α-Rh2O3 / GGA-PBEsol / a: 5.139 Å / c-axis lattice parameter: 13.90 Å / calculated density: 7.956 g/cm3 / avg. NN distance rNN: 2.032 Å / minimum distance between any two atoms: 2.032 Å; vs lab value: a = 5.127 Å (I, corundum, 298 K), density = 8.2 g/cm³ (hexagonal, 298 K)
AgFeAs in P4/nmm, #129 / GGA-PBE / volume: 16 Å^3/atom
NbSe2 in P63/mmc, #194 / MACE-MPA-0 (machine-learned potential) (remark: doubtful: it includes the strain energy of another functional's geometry) / E_form: -0.8 eV/atom
HfZrO4 in P21/m / HSE06@PBE / calculated direct band gap: 6.360 eV